Calculated properties

Q: What does r2SCAN ΔSCF on HSE06 geometries give for a Si atom (bonded to 2 O at 1.62 to 1.65 Å and 2 Si at 2.38 to 2.40 Å; 0.3 Å into the Si from the Si/SiO2 interface at the channel's lower face) in a stack of Hf0.5Zr0.5O2/SiO2/Si(001) (remark: atoms' shifts narrowly missed their lab check; one small model of the interface; the frozen core made Si's shifts 12% too large in test molecules)?
A: The Si 2p BE shift (reference: mean Si⁰ peak position inside the Si layer) is 1.85 eV.

Task: estimate the HSE06 ΔSCF on r2SCAN geometries result for the (N_Si + Zn_Si) complex in c-Si (charge -1, atom: Si with 3 Si at 2.32 to 2.36 Å and 1 Zn at 2.34 Å, 2.3 Å from the defect) (remark: such values missed their lab check; one k-point can split like atoms by about 0.3 eV; the frozen core may make Si's shifts 10 to 20% too large).
Answer: change in silicon 2p binding energy from its perfect-crystal value -0.99 eV

Q: What does HSE06 ΔSCF give for a Si atom (bonded to 3 Si at 2.35 to 2.38 Å; 0.0 Å from the defect's centre; 0.4 Å into the Si from the Si/SiO2 interface at the channel's upper face) at a Si dangling bond (backed by three Si) (charge -1; 0.4 Å into the Si from the Si/SiO2 interface at the channel's upper face) in a stack of HfO2/SiO2 on Si(001) (model 2) (remark: atoms' shifts narrowly missed their lab check; one small model of the interface; the frozen core made Si's shifts 12% too large in test molecules)?
A: The Si 2p XPS chemical shift from the mean binding energy inside the defect-free silicon is -1.38 eV.

Task: estimate the r2SCAN ΔSCF on HSE06 geometries result for a Si atom (bonded to 4 Si at 2.34 to 2.37 Å; 3.9 Å from the defect's centre; 8.8 Å into the Si from the interface) at a Si vacancy (charge 0; 8.8 Å into the Si from the interface) in a stack of SiO2 on Si(001) (model 3) (remark: atoms' shifts narrowly missed their lab check; one small model of the interface; the frozen core made Si's shifts 12% too large in test molecules).
Answer: ΔBE (Si 2p, same atom, with defect minus without) -0.11 eV

Q: What does PBEsol ΔSCF on HSE06 geometries give for a Si atom (bonded to 1 H at 1.48 Å and 4 O at 1.69 to 1.79 Å; bonded to the added H; 4.3 Å into the amorphous SiO2 from the interface) at interstitial H (charge -1; 5.2 Å into the amorphous SiO2 from the interface) in a stack of monoclinic HfO2(001) on amorphous SiO2 (remark: atoms' shifts narrowly missed their lab check; one small model of the interface; the frozen core made Si's shifts 12% too large in test molecules)?
A: The ΔBE (Si 2p, same atom, with defect minus without) is -1.91 eV, the initial-state term of ΔE_B(Si 2p) relative to the same atom in the defect-free model is -1.69 eV and the ΔE_B^final(Si 2p), screening term only, vs. the same atom without the defect is -0.22 eV.

Task: estimate the r2SCAN ΔSCF on HSE06 geometries result for a Si atom (bonded to 3 Si at 2.36 to 2.41 Å; 2.3 Å from the defect's centre; 3.2 Å into the Si from the interface) at a Si vacancy (charge 0; 1.8 Å into the Si from the interface) in a stack of Si4O5N2 layer on the (001) surface of silicon (remark: atoms' shifts narrowly missed their lab check; one small model of the interface; atoms move off their sites; the frozen core made Si's shifts 12% too large in test molecules).
Answer: ΔBE (Si 2p, same atom, with defect minus without) -1.36 eV

Task: estimate the PBEsol ΔSCF on r2SCAN geometries result for the (V_C + H_i) complex in 4H-SiC (4H polytype, charge +1, on the C site with 4 Si at 1.89 Å, atom: Si with 1 H at 1.73 Å and 3 C at 1.84 to 1.88 Å, 1.7 Å from the defect) (remark: such values missed their lab check; the frozen core may make Si's shifts 10 to 20% too large).
Answer: Si 2p XPS chemical shift vs. the equivalent site in the defect-free crystal 0.85 eV and Si 2p core-level shift with respect to the site-averaged pristine bulk value 0.87 eV

Task: estimate the HSE06 ΔSCF result for a Si atom (bonded to 3 N at 1.76 to 2.03 Å; 3.7 Å from the defect's centre; 5.4 Å into the amorphous Si3N4 from the interface) at an N vacancy (charge -3; 5.8 Å into the amorphous Si3N4 from the interface) in a stack of SiO2 over Si3N4 (remark: atoms' shifts narrowly missed their lab check; one small model of the interface; atoms move off their sites; the frozen core made Si's shifts 12% too large in test molecules).
Answer: core-level shift (CLS) of Si 2p from its mean binding energy inside the pristine (defect-free) amorphous Si3N4 -2.89 eV

Q: What does HSE06 ΔSCF on r2SCAN geometries give for N_Si in zinc-blende Si0.5Ge0.5 (an ordered alloy, charge -1, atom: Si with 4 Ge at 2.39 to 2.40 Å, 4.6 Å from the defect) (remark: such values missed their lab check; metastable, as the same atoms form a lower defect; one k-point can split like atoms by about 0.3 eV; the frozen core may make Si's shifts 10 to 20% too large)?
A: The change in silicon 2p binding energy from its perfect-crystal value is -0.54 eV.

Q: What does HSE06 ΔSCF on r2SCAN geometries give for B_i in α-quartz SiO2 (charge +3, atom: Si with 4 O at 1.56 to 1.74 Å, 2.4 Å from the defect) (remark: such values missed their lab check; the frozen core may make Si's shifts 10 to 20% too large)?
A: The change in silicon 2p binding energy from its perfect-crystal value is 4.14 eV.

Task: estimate the PBEsol ΔSCF on HSE06 geometries result for a Si atom (bonded to 4 O at 1.59 to 1.68 Å; 0.2 Å into the amorphous Al2O3 from the interface) in a stack of a-Al2O3 on a-SiO2 (remark: atoms' shifts narrowly missed their lab check; one small model of the interface; the frozen core made Si's shifts 12% too large in test molecules; includes this model's interface dipole).
Answer: ΔE_B(Si 2p) referenced to the average line position inside the a-SiO2 layer -0.81 eV, ΔE_B(Si 2p, initial state) relative to the amorphous SiO2 interior mean -0.62 eV and final-state screening component of the Si 2p XPS shift from the mean line in the bulk-like region of the amorphous SiO2 -0.19 eV

Q: What does HSE06 ΔSCF give for a Si atom (bonded to 3 C at 1.90 Å; 0.0 Å from the defect's centre; 0.7 Å into the 4H-SiC from the interface at the Si face (0001) of 4H-SiC) at a Si dangling bond (backed by three C) (charge 0; spin moment 1 μB; 0.7 Å into the 4H-SiC from the interface at the Si face (0001) of 4H-SiC) in a stack of nitrided SiO2 on the polar faces of 4H-SiC (remark: atoms' shifts narrowly missed their lab check; one small model of the interface; the mean of any spin-split line; the frozen core made Si's shifts 12% too large in test molecules)?
A: The ΔBE (Si 2p, same atom, with defect minus without) is -0.10 eV.

Q: What does HSE06 ΔSCF on r2SCAN geometries give for Sb on N's site in β-Si3N4 (space group P63/m) (charge 0, on the N site with 3 Si at 1.73 to 1.74 Å, atom: Si with 3 N at 1.73 to 1.76 Å and 1 Sb at 2.38 Å, 1.9 Å from the defect) (remark: such values missed their lab check; the frozen core may make Si's shifts 10 to 20% too large)?
A: The change in silicon 2p binding energy from its perfect-crystal value is -0.92 eV.

Task: estimate the r2SCAN ΔSCF on HSE06 geometries result for a Si atom (bonded to 4 O at 1.57 to 1.68 Å; 0.6 Å into the amorphous SiO2 from the interface) in a stack of a-SiO2/(010) β-Ga2O3 heterostructure (remark: atoms' shifts narrowly missed their lab check; one small model of the interface; the frozen core made Si's shifts 12% too large in test molecules).
Answer: ΔE_B(Si 2p) referenced to the average line position inside the a-SiO2 layer -0.32 eV

Q: What does LAK ΔSCF on r2SCAN geometries give for a Si atom (bonded to 3 O at 1.60 to 1.61 Å and 1 F at 1.63 Å; bonded to the added F; 3.6 Å into the amorphous SiO2 from the electrode's outer plane) at F on O's site (2.1 Å into the amorphous SiO2 from the electrode's outer plane) in a stack of amorphous HfO2 and amorphous SiO2 between TiN(001) electrodes with 1.7 more O per nm² (remark: atoms' shifts narrowly missed their lab check; one small model of the interface; the shift's zero is unsure by a few tenths of an eV; the frozen core made Si's shifts 12% too large in test molecules)?
A: The Si 2p core-level shift relative to the mean binding energy 3 to 5.5 Å from the metal in defect-free amorphous SiO2 is 0.92 eV.